optB86b-vdW on r2SCAN geometries gives a Be interstitial (Be_i) in Ni3Si in Pm-3m (remark: not checked against measurements) a solution energy of Be relative to bulk Be of 2.05 eV.